Computed values

Compound  Symmetry  Case  Theory  Remark  Result
ordered Rb0.5K0.5ZnP  P-3m1  -  PBEsol  -  E_form -0.4 eV atom⁻¹
SrCa2SSe2  Immm  (001) biaxial strain, ε = -3.6%  LDA  -  E_strain 25.53 meV per atom; mean in-plane stress (negative in compression) -4.766 GPa
Sr3PdAs4  Immm  (001) biaxial strain, ε = +2.4%  LDA  -  calculated energy band gap 0.0 eV
TaNb5As2P4  Imm2  -1% biaxial strain in the (001) plane  PBEsol  without LO-TO splitting  highest-frequency Γ mode without LO–TO splitting 393 cm-1
Mg2CoO3  P-3m1  -  r2SCAN  -  atomic volume 9 Å3/atom
In4Al2P3As3  P3m1  under 4 GPa pressure  LDA  -  calculated energy band gap 0.8 eV
AgAl7  Cmmm  -  HSE06  -  wavenumber of the lowest-lying optical phonon at the Brillouin zone centre (negative if imaginary) 77.49 cm-1
Sc3Ru2Cu  P4/mmm  in the Ti3Ru2Cu lattice  PBEsol  -  calculated energy band gap 0.0 eV
RbTlHgS2  P2/c  -  r2SCAN  -  E_form -0.7 eV atom⁻¹
CrIr2  C2/m  -  LDA  -  calculated energy band gap 0.0 eV
Mg3W2N6  I4/mmm  -  OFR2  doubtful: it includes the strain energy of another functional's geometry  E_form -0.6 eV atom⁻¹
Zr8CN  Fm-3m  -  r2SCAN  -  mass per unit volume 6.470 g/cm^3; avg. NN distance r_NN 2.478 Å; lattice constant a 9.189 Å; average Zr-site bond length (first coordination sphere) 2.932 Å
Ag2GeTeO6  R3  -  r2SCAN  -  average electron effective mass 0.27 m₀
SnSiGe2  Pm  +2% uniaxial strain along [010]  r2SCAN  -  wavenumber of the lowest-lying optical phonon at the Brillouin zone centre (negative if imaginary) 51.19 cm-1
TiSi4C5  I-4  +2.4% biaxial strain in the (001) plane  PBEsol  -  ε(0) 14
HfSn2S4Se2  Cm  (001) biaxial strain, ε_∥ = +2.4%, ε_⊥ = 0  r2SCAN+D3(BJ)  without LO-TO splitting  highest-frequency Γ mode without LO–TO splitting 314 cm-1